DFT results

Within r2SCAN+rVV10, hexagonal Ga5BN6 [P-62m, #189] (remark: doubtful: the cell and its end members may not have kept one structure) is found to have an energy of mixing from BN and GaN in the P-6m2 structure of 124.4 meV/atom.